Calculated properties

GaN (space group P63mc) doped with 1.2×10²¹ cm⁻³ Zr (2.78% of the Ga sublattice), periodic array of neutral dopants, at the undoped r2SCAN lattice, no spin-orbit coupling by HSE06 on r2SCAN geometries (remark: this method missed its lab check) → Fermi level above the valence band edge 4.491 eV, rise of the absorption edge 1.491 eV, optical effective mass of the electrons 0.449 m_e, unscreened plasma energy 1.94 eV
α-Al2O3 (R-3c), Os on Al's site, charge 0, spin 1/2, about C3 symmetry, nucleus: O with 4 Al at 1.84 to 1.98 Å, 3.85 Å from the atom with the most spin, mean of 3 alike by PBEsol on HSE06 geometries → isotropic ¹⁷O hyperfine coupling a -1.76 MHz, axial ¹⁷O hyperfine coupling b (A∥ = a + 2b) -0.49 MHz, quadrupole coupling eQVzz/h of ¹⁷O 2.13 MHz, net spin on the atom (in its Voronoi cell) 0.002 electrons
amorphous In-Ga-Zn oxide (In:Ga:Zn = 3:2:1), In atom (with a share of the trapped electrons; neighbours O at 2.15, 2.25 and 2.32 Å; nearest metal Ga at 2.67 Å; 3.34 Å from the defect) at interstitial H (charge -1; as a hydroxyl; nearest metals Ga at 2.4 Å, Ga at 2.5 Å, In at 2.6 Å, In at 2.9 Å and Ga at 3.3 Å) by HSE06 ΔSCF on r2SCAN geometries (remark: not checked against measurements; a learned potential made the glass; metals trap two of the electrons, and in HSE06 such forms are almost never as stable as charge +1; without the cell's charged background, about 0.2 eV higher per unit of positive charge) → core-level In 3d binding-energy shift (relative to its element's mean in the defect-free film) -0.36 eV
clean (110)-oriented GaSb surface, neutral Cd atom on Ga's site, 1.58 nm² cell by HSE06-D3(BJ)//r2SCAN+rVV10 (remark: r2SCAN+rVV10 missed its lab check; its electronic state is in doubt) → segregation energy from the sixth atomic layer to the top atomic layer (negative if favourable) -0.28 eV, segregation energy from the sixth atomic layer to the second atomic layer (negative if favourable) -0.17 eV, segregation energy from the sixth atomic layer to the third atomic layer (negative if favourable) -0.04 eV, segregation energy from the sixth atomic layer to the fourth atomic layer (negative if favourable) -0.02 eV
monoclinic HfO2, Zr–Si defect pair (Zr_Hf–Si_Hf), charge 0, atom: Zr with 7 O at 2.02 to 2.37 Å, part of the defect by DFT (r2SCAN) → Bader charge of Zr (ground state) 2.67 e
HfN (Fm-3m), He bound to the N vacancy, He next to 3 Hf and 3 N by DFT (r2SCAN) → vibrational energy ħω of He in the fixed host (lowest of three modes) 52 meV, vibrational energy ħω of He in the fixed host (middle of three modes) 81 meV, vibrational energy ħω of He in the fixed host (highest of three modes) 81 meV
InAlP2 (P-4m2) at a substitutional Si doping level of 1.4×10²¹/cm³ (12.5% of In positions), ordered alloy, periodic array of neutral dopants, at the undoped r2SCAN lattice, no spin-orbit coupling by LAK on r2SCAN geometries (remark: not checked against measurements) → energy of the conduction valley at 0.21 of the way from Γ to Z relative to the band edge (undoped host) 0.137 eV, change on doping in the energy of the conduction valley at 0.21 of the way from Γ to Z relative to the band edge 0.001 eV, energy of the conduction valley at R relative to the band edge (undoped host) 0.324 eV, change on doping in the energy of the conduction valley at R relative to the band edge -0.129 eV
NSc (Fm-3m), in tension along [111], other stresses relaxed by DFT (r2SCAN) (remark: past the first instability in r2SCAN) → transverse strain (along [1-10], at 10% tensile strain) -1.1 %, transverse strain (along [1-10], at 12.5% tensile strain) -1.2 %, transverse strain (along [1-10], at 15% tensile strain) -1.3 %, transverse strain (along [1-10], at 17.5% tensile strain) -1.3 %, transverse strain (along [1-10], at 20% tensile strain) -1.3 %, transverse strain (along [1-10], at 22.5% tensile strain) -1.2 %
Ru (P63/mmc), Cu-F complex (substitutional Cu and off-center substitutional F on two Ru sites), 96-site supercell, 2.23 Å apart, on lattice sites 2.65 Å apart, sharing 2 host neighbours, F beside 2 Ru by RPBE on rescaled r2SCAN geometries (remark: the same calculation in r2SCAN missed its lab check on indium's pairs in Cu and Ag; may include binding to the vacancy beside F) → binding energy (positive if they attract) 0.495 eV
Rh(C2H4)2(acetylacetonate) adsorbed on the Rh(111) surface pre-covered by 10.2 O atoms per nm², 1.57 nm² cell, acac: acetylacetonate by r2SCAN+rVV10//rev-vdW-DF2 (remark: the same calculation in rev-vdW-DF2 missed its lab check on clean surfaces; the energy of spin polarization is rev-vdW-DF2's; includes a transfer of charge that depends on the cell, and is probably overstated; it may split as it lands; the slab's lower magnetic state isn't used; it binds differently on the clean surface) → change in adsorption energy from the clean surface (positive if weaker) 1.38 eV
amorphous In-Ga oxide (In:Ga = 1:5), Ga atom (bonded to 5 O; 3.48 Å from the defect) at an O vacancy (charge 0; the missing O was bonded to 1 In and 2 Ga; nearest metals Ga at 1.6 Å, Ga at 2.1 Å, In at 2.2 Å, Ga at 3.0 Å and Ga at 3.3 Å) by HSE06 on r2SCAN geometries (remark: such values missed their lab check; a learned potential made the glass; the sign means little, as η is near 1) → quadrupole coupling C_Q of ⁷¹Ga 11.0 MHz
amorphous In-Zn oxide (In:Zn = 1:1), O atom (bonded to 2 In and 2 Zn at 2.00 to 2.20 Å), defect-free, quenched sample 7 by r2SCAN with semicore states (remark: such values missed their lab check; a learned potential made the glass) → quadrupole coupling C_Q of ¹⁷O -1.02 MHz
diamond-cubic Ge (Fd-3m), C on Ge's site next to N on Ge's site, at the measured lattice, charge -2, spin 1/2, about C1 symmetry, nucleus: Ge with 4 Ge at 2.45 to 2.48 Å, 4.32 Å from the atom with the most spin by hybrid DFT (HSE06) (remark: probably depends on the cell's size; the isotropic part lacks core polarization) → principal ⁷³Ge hyperfine value (smallest in size) -5.92 MHz, principal ⁷³Ge hyperfine value (middle in size) -6.24 MHz, principal ⁷³Ge hyperfine value (largest in size) -12.7 MHz
zinc blende InP (F-43m), O–O defect pair (O_P–O_P), charge +1, spin 1/2, about Cs symmetry, nucleus: P with 4 In at 2.55 to 2.58 Å, 6.14 Å from the atom with the most spin by hybrid DFT (HSE06) (remark: this charge is never the stable one; the isotropic part lacks core polarization) → isotropic ³¹P hyperfine coupling a 5.37 MHz, axial ³¹P hyperfine coupling b (A∥ = a + 2b) 3.26 MHz
BaF2 (111) surface, reaction Ba* + 2 F* + 2 HI(g) → Ba vacancy + BaI2(g) + 2 HF(g) at a top Ba atom (originally bonded to 7 F), 1.48 nm² cell by RPBE//r2SCAN+rVV10 (remark: r2SCAN+rVV10 missed its lab check on which materials etch) → overall reaction energy per atom removed 3.79 eV
Cu_Ga-H complex near the a-SiO2/a-InGaZnO4 interface, 2.8 Å into the amorphous InGaZnO4 from interface 1 by DFT (r2SCAN) (remark: one site in one model; not checked against measurements) → binding energy (positive if bound) relative to interstitial H 6.0 Å into the amorphous InGaZnO4 (Fermi level at the VBM of amorphous InGaZnO4) 0.00 eV
F-43m phase of ZnTe with In-for-Zn substitution at 6.25% of the Zn positions (doping level 1.1×10²¹ cm⁻³), periodic array of neutral dopants, at the undoped r2SCAN+rVV10 lattice, no spin-orbit coupling by HSE06 on r2SCAN geometries (remark: not checked against measurements; its carriers are neither clearly free nor bound) → calculated gap between the doped cell's filled and empty bands (at the sampled k-points) 0.156 eV
germanium vacancy close to the interface between SiO2 and Si0.5Ge0.5(001) strained to the Si lattice constant, 9.1 Å into the Si0.5Ge0.5 from interface 2, at a site bonded to 2 Ge + 2 Si by hybrid DFT (HSE06) (remark: one site in one model; not converged with the cell's size; this method missed its lab check) → vertical level above valence band of Si0.5Ge0.5 (charge 0 to -1) 0.30 eV, relaxation energy after the vertical transition (charge 0 to -1) 0.16 eV, vertical level above valence band of Si0.5Ge0.5 (charge -1 to 0) -0.01 eV, relaxation energy after the vertical transition (charge -1 to 0) 0.16 eV, mass-weighted displacement ΔQ between the charge states (0/-1) 2.5 amu^½ Å
AlNi (Pm-3m), random substitution of aluminum by titanium, 11.8 per 100 lattice sites, or 24% of the Al sites by DFT (PBEsol) → shortest distance from Ti to the nearest Ti 2.87 Å, shortest distance from Ti to the nearest Al 2.83 Å, shortest distance from Ti to the nearest Ni 2.45 Å, shortest distance from Al to the nearest Al 2.82 Å, shortest distance from Al to the nearest Ni 2.45 Å, shortest distance from Ni to the nearest Ni 2.77 Å
pristine Ag(111), ordered monolayer of the carboxylic acid C13H10O2 (R-COOH → RCOO* + ½ H2, R = biphenyl-4-yl), 3.97 molecules per nm², 2 per cell by rev-vdW-DF2 (remark: this kind of calculation missed its lab check) → monolayer thickness (from the uncoated surface's top atom to the molecules', not counting H) 10.7 Å
CH3CCHNCH3(ads) → CH3NCHCCH2(ads) + H(ads) on Al/Cu-terminated θ-CuAl2(101) by rev-vdW-DF2 → C-H distance in the transition state (breaking bond) 1.93 Å, magnitude of the transition state's imaginary frequency (rigid slab) 620 cm-1, net Bader charge on the adsorbate in the transition state -1.56 e, zero-point correction to the forward barrier -0.17 eV
clean InN(0001)-2×2 with In adatoms, neutral Be atom on In's site, 1.30 nm² cell by r2SCAN+rVV10 (remark: this method missed its lab check; includes a rearrangement of the surface; the polar slab has an unscreened field; the reference's carrier lies at the surface, so it depends on that one's depth) → segregation energy from the fifth atomic layer to an adatom's place (negative if favourable) 0.95 eV
wurtzite-structured Zn0.67Mg0.33O(0001) thin film with ruthenium (0001) top and bottom electrodes shorted together, 8 cation planes thick, ordered alloy with zigzag chains of the rarer cation, hcp Ru strained to fit the film, abrupt single-domain model, at the interface that the polarization points away from by r2SCAN+rVV10 (remark: not checked against measurements) → areal density of contacts from the film's O to the electrode's Ru 12.2 per nm², shortest length of contacts from the film's O to the electrode's Ru 2.12 Å, mean length of contacts from the film's O to the electrode's Ru 2.29 Å, areal density of contacts from the film's Zn to the electrode's Ru 11.0 per nm², shortest length of contacts from the film's Zn to the electrode's Ru 2.77 Å, mean length of contacts from the film's Zn to the electrode's Ru 2.99 Å
WSe2 multilayer of 6 layers in the AbA BcB CaC BcB AbA BcB stacking order, sites lettered from the bottom, anions in capitals by rev-vdW-DF2 with spin-orbit coupling (remark: not checked against measurements) → share of the conduction band minimum on layer 5 from the bottom 33 %, share of the conduction band minimum on layer 6 from the bottom 11 %